DFT results

Crystal & Symmetry & System & Theory & Result \\
\hline
SiGe & P-3m1 & under biaxial strain of +1.5% in the (0001) plane & LAK & energy relative to the unstrained cell 6.422 meV/atom; mean in-plane stress, positive in tension 3.022 GPa \\
Hf4C3N & R-3m & under biaxial strain of +2.4% in the (11-20) plane & PBEsol & density of states within about 0.2 eV of the Fermi level 0.161 states/eV per atom; mean in-plane stress, positive in tension 12.85 GPa \\
BiTi2SbO6 & Cm & - & PET-OMat-S (machine-learned potential) & bulk modulus 57 GPa \\
Ru3NiSi4 & Pm & under biaxial strain of -1.2% in the (100) plane & PET-OMat-S (machine-learned potential) & energy relative to the unstrained cell 3.862 meV/atom; mean in-plane stress, positive in tension -3.910 GPa \\
CuGeSb2S5 & P3m1 & - & LDA & density of states within about 0.2 eV of the Fermi level 0.461 states/eV per atom \\
AlPO4 & I-4 & under biaxial strain of -1.5% in the (001) plane & LDA & lowest optical phonon at the zone centre (negative if imaginary) 146.9 cm⁻¹ \\
SnW3O8 & R-3 & - & PBEsol & density of states within about 0.4 eV of the Fermi level 0.463 states/eV per atom \\
HfZrTi2S8 & C222 & - & PBEsol & energy of formation -1.31 eV/atom \\